Computed values

According to r2SCAN, of the electrons alone, at long wavelengths, Lu2O5Zr in Cmcm has a real part of the refractive index of 1.927 and a birefringence of 0.059. According to HSE06, of the electrons alone, at long wavelengths, HfO6TaY in Pna21 has a real part of the refractive index of 2.043 and a birefringence of 0.031. At the HSE06, of the electrons alone, at long wavelengths level, pyrochlore Lu2Ge2O7 in Fd-3m shows a real part of the refractive index of 1.974 and a birefringence of 0.000. According to r2SCANh, of the electrons alone, at long wavelengths, BeCa15O20Zn4 in P1 has a real part of the refractive index of 1.876 and a birefringence of 0.018.